Computed values

Within r²SCAN, Co3Ga2IrMn2 (space group P-4m2, no. 115) is found to have a Co–Ga nearest-neighbor distance of 2.47 Å, a Mn–Co nearest-neighbor distance of 2.47 Å and a Mn–Ir nearest-neighbor distance of 2.55 Å.
CrFe (space group P4/nmm, no. 129) was studied in r²SCAN, where its nearest-neighbour spacing d(Cr–Cr) equals 2.48 Å and its nearest-neighbour spacing d(Fe–Fe) equals 2.50 Å.
La8OP3S4 (space group R-3m, no. 166) was studied in r2SCAN+rVV10, where its La–O nearest-neighbor distance equals 2.80 Å, its La–P nearest-neighbor distance equals 2.91 Å and its La–S nearest-neighbor distance equals 2.94 Å.
Within r²SCAN, F8Rb3TlZn2 (space group P-3m1, no. 164) is found to have a Zn–F nearest-neighbor distance of 1.85 Å, a Rb–F nearest-neighbor distance of 2.57 Å and a Tl–F nearest-neighbor distance of 2.61 Å.
Nb6FeCu (space group I4/mmm) was studied in r²SCAN, where its Nb–Cu nearest-neighbor distance equals 2.75 Å, its Nb–Fe nearest-neighbor distance equals 2.75 Å and its nearest-neighbour spacing d(Nb–Nb) equals 2.80 Å.
Within r2SCAN+rVV10, Eu2Se4Si (space group P2_1/m, no. 11) is found to have a Si–Se nearest-neighbor distance of 2.26 Å and a Eu–Se nearest-neighbor distance of 3.04 Å.
CaCl2O2Pb2 (space group C2/m, no. 12) was studied in r2SCAN+rVV10, where its Ca–O nearest-neighbor distance equals 2.26 Å, its Pb–O nearest-neighbor distance equals 2.28 Å and its Ca–Cl nearest-neighbor distance equals 2.73 Å.
Within r2SCAN+rVV10, RbS2Se (space group P1, no. 1) is found to have a nearest-neighbour spacing d(S–S) of 2.03 Å, a Se–S nearest-neighbor distance of 2.26 Å and a Rb–S nearest-neighbor distance of 3.27 Å.
Within r2SCAN+rVV10, CdCl5RbSn (space group C2/c, no. 15) is found to have a Cd–Cl nearest-neighbor distance of 2.46 Å, a Sn–Cl nearest-neighbor distance of 2.73 Å and a Rb–Cl nearest-neighbor distance of 3.20 Å.
Within r²SCAN, RuSi2Ti2 (space group P4/mbm, no. 127) is found to have a nearest-neighbour spacing d(Si–Si) of 2.38 Å, a Ru–Si nearest-neighbor distance of 2.39 Å and a Ti–Si nearest-neighbor distance of 2.56 Å.
Within r2SCAN+rVV10, AgBrF3 (space group P1) is found to have a Br–F nearest-neighbor distance of 1.83 Å and an Ag–F nearest-neighbor distance of 2.06 Å.
In4Se7Sn (space group Pmn2_1, no. 31) was studied in r2SCAN+rVV10, where its In–Se nearest-neighbor distance equals 2.52 Å and its Sn–Se nearest-neighbor distance equals 2.76 Å.
Within r²SCAN, NbPd4Au2 (space group P1) is found to have a Nb–Pd nearest-neighbor distance of 2.62 Å, a nearest-neighbour spacing d(Pd–Pd) of 2.73 Å and a Pd–Au nearest-neighbor distance of 2.75 Å.
Within r²SCAN, SrCaB12 (space group P4/mmm) is found to have a nearest-neighbour spacing d(B–B) of 1.67 Å, a Ca–B nearest-neighbor distance of 3.05 Å and a Sr–B nearest-neighbor distance of 3.06 Å.
Within r²SCAN, InPd6Ta (space group P4/mmm, no. 123) is found to have a nearest-neighbour spacing d(Pd–Pd) of 2.74 Å, a Ta–Pd nearest-neighbor distance of 2.74 Å and a Pd–In nearest-neighbor distance of 2.80 Å.
Within r²SCAN, H8Li6Mg (space group Fm-3m, no. 225) is found to have a Mg–H nearest-neighbor distance of 1.92 Å and a Li–H nearest-neighbor distance of 2.04 Å.